First-principles data

r2SCAN+rVV10 predicts that AgCsCl2 (space group P4/nmm) has a DOS effective mass m_d* of the conduction band of 0.37 m_e, an effective conduction band density of states (300 K) of 5.5e+18 cm^-3, an energy difference between the first and second conduction bands of 0.76 eV, an effective mass of holes of 1.7 m_e, a hole density-of-states effective mass of 6.1 m_e and a 300 K effective density of valence-band states N_V of 3.8e+20 cm^-3. r²SCAN predicts that LaPN2 (space group C2/c) has a DOS effective mass m_d* of the conduction band of 1.2 m_e, an effective conduction band density of states (300 K) of 3.2e+19 cm^-3, an energy difference between the first and second conduction bands of 0.28 eV, an effective mass of holes of 1.7 m_e, a hole density-of-states effective mass of 3.8 m_e and a 300 K effective density of valence-band states N_V of 1.9e+20 cm^-3. r²SCAN gives LuB6O12H3 (space group R3c) a DOS effective mass m_d* of the conduction band of 0.70 m_e, an effective conduction band density of states (300 K) of 1.5e+19 cm^-3, an energy difference between the first and second conduction bands of 1.01 eV, an effective mass of holes of 9.7 m_e, a hole density-of-states effective mass of 15 m_e and a 300 K effective density of valence-band states N_V of 1.4e+21 cm^-3. r2SCAN+U gives Cr2OCl2 (space group Fddd) a DOS effective mass m_d* of the conduction band of 6.3 m_e, an effective conduction band density of states (300 K) of 4e+20 cm^-3, a separation between the lowest conduction band and the next one of the same spin of 0.00 eV, an effective mass of holes of 2.7 m_e, a hole density-of-states effective mass of 2.6 m_e and a 300 K effective density of valence-band states N_V of 1e+20 cm^-3. r2SCAN+rVV10 gives C14H15NOS (space group Pc) a DOS effective mass m_d* of the conduction band of 4.0 m_e, an effective conduction band density of states (300 K) of 2e+20 cm^-3, an energy difference between the first and second conduction bands of 0.00 eV, an effective mass of holes of 6.6 m_e, a hole density-of-states effective mass of 5.5 m_e and a 300 K effective density of valence-band states N_V of 3.3e+20 cm^-3. r2SCAN+U gives AmFeTeO6 (space group P-31c) a DOS effective mass m_d* of the conduction band of 8.0 m_e, an effective conduction band density of states (300 K) of 5.7e+20 cm^-3, a separation between the lowest conduction band and the next one of the same spin of 0.00 eV, an energy of the opposite-spin conduction band minimum above the CBM of 1.60 eV, an effective mass of holes of 14 m_e and a hole density-of-states effective mass of 9.1 m_e. r²SCAN predicts that FrPd2F5 (space group Imma) has a DOS effective mass m_d* of the conduction band of 11 m_e, an effective conduction band density of states (300 K) of 9.6e+20 cm^-3, a separation between the lowest conduction band and the next one of the same spin of 0.02 eV, an effective mass of holes of 1.5 m_e, a hole density-of-states effective mass of 4.2 m_e and a 300 K effective density of valence-band states N_V of 2.1e+20 cm^-3. r²SCAN predicts that LuLaO3 (space group R-3) has a DOS effective mass m_d* of the conduction band of 0.69 m_e, an effective conduction band density of states (300 K) of 1.5e+19 cm^-3, an energy difference between the first and second conduction bands of 0.71 eV, an effective mass of holes of 2.1 m_e, a hole density-of-states effective mass of 6.3 m_e and a 300 K effective density of valence-band states N_V of 3.9e+20 cm^-3.